r²SCAN run on H at an interstitial site in a-InGaZnO4, charge -1, with H bonded to In at 1.90 Å, Zn at 2.12 Å, Ga at 2.14 Å, and 2.50 Å from the nearest O (remark: a learned potential made the glass; this method's wavenumbers just missed their lab check) finished: top harmonic frequency among the H vibrations = 1284 cm⁻¹, H Bader charge = -0.50 e